First-principles data

[HSE06] Sr2ZnGe2OS6 (space group P-421m): theoretical band gap = 3.61 eV [expt.: band gap = 3.3 eV (tetragonal)]